Calculated properties

B2 Mn5 (space group C2/c), uniaxially strained by +2% along [010] | HSE06 (remark: doubtful: the result may owe much to the strain of another method's geometry) | total magnetic moment per atom 2.1 μB per atom
F4 Ni1 Sr1 (space group Cmcm) | PBEsol (remark: doubtful) | electron effective mass m* 1.51 m₀
C4 N5 Se3 (space group P-1), -1% (001) biaxial strain | r2SCAN+rVV10 | energy relative to the unstrained structure 0.514 meV per atom | mean in-plane stress σ_∥ (positive = tensile) -0.597 GPa
LaFeSnN (space group P4/nmm), spins alternating (110) planes | r²SCAN | total magnetic moment per atom 0.0 μB per atom